Simulation summary

phonons alone in r2SCAN, at 300 K run on half-Heusler MgNiSb finished: electron mean free path λ at 300 K (r2SCAN) = 13.0 nm
phonons alone in r2SCAN, at 300 K run on LiTaPt2 (I4/mmm) finished: electron mean free path λ at 300 K (r2SCAN) = 24.7 nm
phonons alone in r2SCAN, at 300 K run on Zr2GeSb3 (P-4m2) finished: electron mean free path λ at 300 K (r2SCAN) = 8.3 nm
phonons alone in r2SCAN, at 300 K run on NiAs-type ScTe (P63/mmc) finished: electron mean free path λ at 300 K (r2SCAN) = 4.8 nm
phonons alone in r2SCAN, at 300 K run on Pd3HgTlPb (P-6m2) finished: electron mean free path λ at 300 K (r2SCAN) = 8.2 nm
phonons alone in r2SCAN, at 300 K run on LiMgNiSb (F4̄3m, cubic) finished: electron mean free path λ at 300 K (r2SCAN) = 26.1 nm
phonons alone in r2SCAN, at 300 K run on delta′-dititanium nitride finished: electron mean free path λ at 300 K (r2SCAN) = 5.3 nm
phonons alone in r2SCAN, at 300 K run on Nb₁₂Ge₃Sb (Fm3̄, cubic) finished: electron mean free path λ at 300 K (r2SCAN) = 0.8 nm
phonons alone in r2SCAN, at 300 K run on BaCu₂Ga (R3̄m, rhombohedral) finished: electron mean free path λ at 300 K (r2SCAN) = 6.3 nm
phonons alone in r2SCAN, at 300 K run on SrAu₅ (P6/mmm, hexagonal) finished: electron mean free path λ at 300 K (r2SCAN) = 8.9 nm
phonons alone in r2SCAN, at 300 K run on CeRuPN (P4/nmm, tetragonal) finished: electron mean free path λ at 300 K (r2SCAN) = 7.3 nm
phonons alone in r2SCAN, at 300 K run on Rb₂Cd₂SnSb (P4mm, tetragonal) finished: electron mean free path λ at 300 K (r2SCAN) = 12.4 nm
phonons alone in r2SCAN, at 300 K run on Li2MgPt (F-43m) finished: electron mean free path λ at 300 K (r2SCAN) = 12.2 nm
phonons alone in r2SCAN, at 300 K run on Na₂Sr₃ (P6₃/mmc, hexagonal) finished: electron mean free path λ at 300 K (r2SCAN) = 17.4 nm
phonons alone in r2SCAN, at 300 K run on YRu2Si2 (I4/mmm) finished: electron mean free path λ at 300 K (r2SCAN) = 9.1 nm
phonons alone in r2SCAN, at 300 K run on LiYPb (P-6m2) finished: electron mean free path λ at 300 K (r2SCAN) = 8.1 nm